First-principles data

LaHCl2 (space group R3m) by optB88-vdW => electron effective mass 3.32 mₑ
HgCd$_{2}$MgTe$_{4}$ (space group R3m, No. 160) by WC => electron effective mass 0.05 mₑ
Na$_{2}$KP (space group Fm-3m, No. 225) by LDA (VWN) => electron effective mass 0.10 mₑ
Zn$_{5}$Se$_{3}$Te$_{2}$ (space group R3m, No. 160) by r2SCAN+SOC => electron effective mass 0.11 mₑ
GaIn$_{2}$AlSe$_{2}$S$_{2}$ (space group Cm, No. 8) by rev-vdW-DF2 (remark: doubtful) => electron effective mass 0.29 mₑ
Al$_{5}$P$_{4}$Sb (space group I-4, No. 82) by BLYP+D3 (remark: doubtful) => electron effective mass 0.35 mₑ
SnHfS$_{4}$ (space group C2/c, No. 15), nanosheet, 1 ML by r2SCAN+rVV10 => electron effective mass 0.47 mₑ
Nb$_{2}$La$_{2}$CaBa$_{3}$O$_{12}$ (space group Pm, No. 6) by r2SCAN (remark: doubtful) => electron effective mass 1.09 mₑ